Computed values

low-cristobalite SiO2 (101) facet terminated by single silanols at 4.9/nm², N atom (in C10H24MoN3; bonded to 2 C and Mo) of the adsorbed product of the step O-H* + Mo(NtBu)2(NMe2)2 → O-Mo(NtBu)2(NMe2)* + HNMe2, adsorption density 0.61 nm⁻² by PBEsol ΔSCF on r2SCAN+rVV10 geometries (remark: not checked against measurements; the product may have lower forms) -> core-level N 1s binding-energy shift (relative to N bonded to 2 C and Mo in gaseous Mo(NtBu)2(NMe2)2) 0.86 eV